Computed values

Ta3MoO6 (space group R3) by PBEsol → enthalpy of formation -2.12 eV/atom
rock-salt ZnO (space group Fm-3m), +2% biaxial strain in the (111) plane by TPSS → theoretical smallest valence-to-conduction band gap at the same k-point 1.730 eV; vs lab value: unstrained ZnO (wurtzite, P63mc): band gap = 3.2 eV